Simulation summary

Q: What does PBEsol give for RbNa₂AsF₆ in Fm3̄m, No. 225?
A: The median energy of the optical transitions is 8.703 eV.

Task: estimate the r²SCAN result for SnCd₃Si₂O₈ in C2/m, No. 12.
Answer: median energy of the optical transitions 7.297 eV

Task: estimate the rev-vdW-DF2 result for GeCl₃ in R3̄, No. 148 (at 3 GPa).
Answer: median energy of the optical transitions 7.928 eV

Task: estimate the PBEsol result for HgTe in P3221 (-3.6% uniaxial strain along [0001], other dimensions held).
Answer: median energy of the optical transitions 2.148 eV, energy relative to the unstrained cell 7.215 meV/atom and uniaxial stress, positive in tension -2.174 GPa

Q: What does PBEsol give for post-perovskite MgGeO₃?
A: The median energy of the optical transitions is 10.19 eV.

Task: estimate the r²SCAN result for Sr2SnH8 in C2/m.
Answer: median energy of the optical transitions 6.737 eV

Q: What does r²SCAN give for CdPb₃Se₄ in I4/mmm, No. 139?
A: The median energy of the optical transitions is 2.937 eV.

Q: What does PBEsol give for Sc₂BaTe₄O₁₂ in P1̄, No. 2 (-3.6% uniaxial strain along [100], other dimensions held)?
A: The median energy of the optical transitions is 6.811 eV, the energy relative to the unstrained cell is 8.018 meV/atom and the uniaxial stress, positive in tension is -4.046 GPa.

Q: What does PBEsol give for Ca2SnGeO6 in I4/m?
A: The median energy of the optical transitions is 8.392 eV.

Q: What does PBEsol give for beta-GaAgO₂?
A: The median energy of the optical transitions is 3.953 eV.

Q: What does r²SCAN+D3(BJ) give for As4Se2S3 in C2/c (-1.2% uniaxial strain along [100])?
A: The median energy of the optical transitions is 4.005 eV, the energy relative to the unstrained cell is 0.765 meV/atom and the uniaxial stress, positive in tension is -0.757 GPa.

Q: What does PBEsol give for InAl₃N₄ in Pm3̄m, No. 221?
A: The median energy of the optical transitions is 7.741 eV.

Task: estimate the HSE06+BSE result for 2H-AlAgO₂.
Answer: median energy of the optical transitions 5.349 eV

Q: What does SCAN+rVV10 give for AuRhGeS4 in Imma?
A: The median energy of the optical transitions is 3.244 eV.

Task: estimate the r²SCAN result for TiZrHf₄N₄O₆ in Cm, No. 8.
Answer: median energy of the optical transitions 7.243 eV

Task: estimate the PBEsol result for Al₂GaIn₃Sb₅P in Cm, No. 8.
Answer: median energy of the optical transitions 2.857 eV